Within r2SCAN+rVV10, the reaction HfCp2Me2 → Hf(C5H5)2Me* + Me* (HfCp2Me2 = bis(cyclopentadienyl)dimethylhafnium) at a full inhibitor layer of bis(dimethylamino)dimethylsilane (bound by SiMe2(NMe2)2 → SiC4H12N* + C2H6N*; 1.3 per nm²) on clean (110) facet of W (1.48 nm² cell) (remark: an unconfirmed saddle; the inhibitors move aside, over an unknown barrier) is found to have a reacting Hf–C bond distance at the saddle point of 2.97 Å and a reacting C–W bond distance at the saddle point of 2.67 Å.